Ge₂N₄Sn (space group R3m) / PBEsol / effective mass of electrons: 0.15 m_e
Mg₄Se₃Te (space group R3m) / RPBE / effective mass of electrons: 0.20 m_e
AlB3N4 (space group Amm2), at 1 GPa / LDA / effective mass of electrons: 0.79 m_e
BiC₂Ta (space group R3m) / PBE+D3(BJ) / effective mass of electrons: 0.58 m_e
3R-S₂W, -2.25% biaxial strain in the (0001) plane / PBEsol+D3(BJ) / effective mass of electrons: 0.41 m_e
BrCs₂IO₆ (space group Cm) / PBEsol / effective mass of electrons: 0.67 m_e
Ge₃Si₅ (space group Cm), +2% uniaxial strain along [100] / PBEsol / effective mass of electrons: 0.28 m_e
GaN₆Sc₅ (space group P6̄m2) / PBEsol / effective mass of electrons: 0.51 m_e
In₂SSe, sheet, +4% uniaxial strain in its plane, at right angles to a shortest lattice vector, other dimensions held / LDA / effective mass of electrons: 0.19 m_e
AlGaN₂ (space group P3m1), -1% biaxial strain in the (0001) plane / PBEsol / effective mass of electrons: 0.25 m_e
F₂HP (space group P2₁2₁2₁) / rev-vdW-DF2 (remark: doubtful) / effective mass of electrons: 0.99 m_e
LiMgP (space group P6̄2m) / WC (remark: doubtful: the gap is so narrow that the bands may be inverted) / effective mass of electrons: 0.30 m_e
GeO₇Sc₂Si (space group Cm), on the lattice of In2GeSiO7 / PBE / effective mass of electrons: 2.43 m_e
HgPbSeTe (space group P6₃mc) / PBE+D3(BJ) / effective mass of electrons: 0.61 m_e
CdS (space group P6₃mc) / PBEsol / effective mass of electrons: 0.11 m_e; vs observed: CdS (wurtzite, P63mc): electron mass = 0.205 m_e (single crystal, exciton magneto-absorption)
GaIn₃S₂Se₂ (space group P3m1) / LDA / effective mass of electrons: 0.09 m_e
CsRbSnF6 (space group P3m1), +2% biaxial strain in the (10-10) plane, other dimensions held / PBEsol / effective mass of electrons: 0.66 m_e
C₈HfSi₇ (space group P3m1) / PBE / effective mass of electrons: 1.20 m_e
Ba₂O₆SnTi (space group P4/mmm), -2.4% biaxial strain in the (100) plane, other dimensions held / r2SCAN (remark: doubtful) / effective mass of electrons: 0.70 m_e
HfCl4 (space group P2/c) / GLLB-SC / effective mass of electrons: 2.61 m_e
BiSb5Te9, sheet / PBE / effective mass of electrons: 0.10 m_e
Al₃N₄Y (space group Pm) / PBE / effective mass of electrons: 0.28 m_e
CdO₂Sn (space group P4mm), on the lattice of MgSnO2 / rev-vdW-DF2 (remark: doubtful) / effective mass of electrons: 0.21 m_e
MoS₂Se₂W (space group Cm), +1.5% biaxial strain in the (100) plane / r2SCAN+D3(BJ) (remark: doubtful) / effective mass of electrons: 0.60 m_e
NbO₁₀Ta₂V (space group Amm2) / PBE (remark: doubtful) / effective mass of electrons: 1.33 m_e
Ge₃N₈Si₃ (space group R3̄m), +1.5% biaxial strain in the (0001) plane / RPBE / effective mass of electrons: 0.26 m_e
ZrSnSi2O8 (space group Pm), on the lattice of ZrTiSi2O8 / PBEsol / effective mass of electrons: 0.91 m_e
Al₄MgO₈Zn (space group F4̄3m) / LDA / effective mass of electrons: 0.36 m_e
erniggliite (As₂S₆SnTl₂), +2.4% biaxial strain in the (0001) plane / PBE / effective mass of electrons: 0.55 m_e
O₆TeW (space group P4mm) / vdW-DF-cx / effective mass of electrons: 0.31 m_e
O₆Pb₂SnTi (space group I4/m) / PBEsol / effective mass of electrons: 0.33 m_e
rutile GeO₂ (space group P4₂/mnm), +1% uniaxial strain along [001] / PBE / effective mass of electrons: 0.17 m_e